When the gas-phase reaction Hf(CH2tBu)Cl3 → HfCl3 + CH2tBu is calculated with r2SCAN-D4//PBE0-D3(BJ) (remark: not checked against measurements), the enthalpy of bond dissociation at 298 K is 289.3 kJ/mol.

We ran r2SCAN-D4//PBE0-D3(BJ) on the gas-phase reaction GaH2(OtBu) → GaH(OtBu) + H (remark: not checked against measurements) and found that its enthalpy of bond dissociation at 298 K is 316.6 kJ/mol.

When the gas-phase reaction ScCl2(SMe) → ScCl2 + SMe is calculated with PBE0-D3(BJ) (remark: not checked against measurements), the enthalpy of bond dissociation at 298 K is 348.0 kJ/mol and the entropy change of the reaction at 298 K and 1 bar is 151 J/(mol K).

When the gas-phase reaction Nb(NtBu)(OH)3 → Nb(NtBu)(OH)2 + OH is calculated with ωB97M-V//PBE0-D3(BJ) (remark: not checked against measurements), the enthalpy of bond dissociation at 298 K is 488.8 kJ/mol, the free energy change ΔG for the reaction at 298 K, 1 bar is 435 kJ/mol, the free energy change ΔG for the reaction at 500 K, 1 bar is 399 kJ/mol and the free energy change ΔG for the reaction at 700 K, 1 bar is 364 kJ/mol.

When the gas-phase reaction Mn(thd)2 → Mn(thd) + thd (thd: 2,2,6,6-tetramethyl-3,5-heptanedionato) is calculated with ωB97M-V//PBE0-D3(BJ) (remark: not checked against measurements), the enthalpy of bond dissociation at 298 K is 459.4 kJ/mol, the free energy change ΔG for the reaction at 298 K, 1 bar is 392 kJ/mol, the free energy change ΔG for the reaction at 500 K, 1 bar is 344 kJ/mol and the free energy change ΔG for the reaction at 700 K, 1 bar is 296 kJ/mol.

We ran ωB97M(2)//PBE0-D3(BJ) on the gas-phase reaction Pt(CO)3(NH3) → Pt(CO)3 + NH3 (remark: not checked against measurements) and found that its enthalpy of bond dissociation at 298 K is 20.7 kJ/mol.

When the gas-phase reaction AlCl2(hmds) → AlCl2 + hmds (hmds: bis(trimethylsilyl)amido) is calculated with ωB97M-V//PBE0-D3(BJ) (remark: not checked against measurements), the enthalpy of bond dissociation at 298 K is 479.3 kJ/mol, the free energy change ΔG for the reaction at 298 K, 1 bar is 419 kJ/mol, the free energy change ΔG for the reaction at 500 K, 1 bar is 376 kJ/mol and the free energy change ΔG for the reaction at 700 K, 1 bar is 333 kJ/mol.

We ran PBE0-D3(BJ) on the gas-phase reaction SiMe3(Me-amd) → SiMe3 + Me-amd (Me-amd: N,N'-dimethylacetamidinato) (remark: not checked against measurements) and found that its enthalpy of bond dissociation at 298 K is 377.1 kJ/mol and its entropy change of the reaction at 298 K and 1 bar is 192 J/(mol K).

When the gas-phase reaction AgCl(SMe2) → AgCl + Me2S is calculated with CCSD(T)//PBE0-D3(BJ) (remark: not checked against measurements), the enthalpy of bond dissociation at 298 K is 132.2 kJ/mol.

We ran PBE0-D3(BJ) on the gas-phase reaction TaMe → Ta + Me (remark: spin-orbit coupling is treated only roughly) and found that its enthalpy of bond dissociation at 298 K is 216.2 kJ/mol and its entropy change of the reaction at 298 K and 1 bar is 103 J/(mol K).

When the gas-phase reaction CoCp(CO)(OH2) → CoCp(OH2) + CO is calculated with ωB97M-V//PBE0-D3(BJ) (remark: this method missed its lab check; a ground state's spin is unsure), the enthalpy of bond dissociation at 298 K is 121.9 kJ/mol, the free energy change ΔG for the reaction at 298 K, 1 bar is 78 kJ/mol, the free energy change ΔG for the reaction at 500 K, 1 bar is 48 kJ/mol and the free energy change ΔG for the reaction at 700 K, 1 bar is 18 kJ/mol.

When the gas-phase reaction SnMe3(NH2) → SnMe2(NH2) + Me is calculated with PBE0-D3(BJ), the enthalpy of bond dissociation at 298 K is 271.5 kJ/mol and the entropy change of the reaction at 298 K and 1 bar is 151 J/(mol K).

When the gas-phase reaction Ti(OMe)4(thf) → Ti(OMe)4 + THF (thf: tetrahydrofuran) is calculated with ωB97M(2)//PBE0-D3(BJ) (remark: not checked against measurements), the enthalpy of bond dissociation at 298 K is 46.2 kJ/mol.

We ran PBE0-D3(BJ) on the gas-phase reaction NbF5(SMe2) → NbF5 + Me2S (remark: not checked against measurements) and found that its enthalpy of bond dissociation at 298 K is 84.4 kJ/mol and its entropy change of the reaction at 298 K and 1 bar is 155 J/(mol K).

We ran r2SCAN-D4//PBE0-D3(BJ) on the gas-phase reaction PtCl2(cod) → PtCl(cod) + Cl (cod: 1,5-cyclooctadiene) (remark: not checked against measurements) and found that its enthalpy of bond dissociation at 298 K is 361.7 kJ/mol.

We ran ωB97M(2)//PBE0-D3(BJ) on the gas-phase reaction Si(NMe2)3(OH) → Si(NMe2)3 + OH (remark: not checked against measurements) and found that its enthalpy of bond dissociation at 298 K is 561.8 kJ/mol.